According to DFT-r2SCAN, CdHgTe2 (P3m1) has a formation energy of -0.4 eV atom⁻¹.

According to LAK, SnPbK2O3 (C2, No. 5) (remark: doubtful: it includes the strain energy of another functional's geometry) has a formation energy of -1.6 eV atom⁻¹.

According to vdW-DF-cx, ordered Ga0.5Al0.5N (Cm, No. 8) (remark: doubtful: it includes the strain energy of another functional's geometry) has a formation energy of -1.1 eV atom⁻¹.

At the PET-OMAD-S (machine-learned potential) level, InPt2Sb (Pmn21, No. 31) shows a formation energy of -0.4 eV atom⁻¹.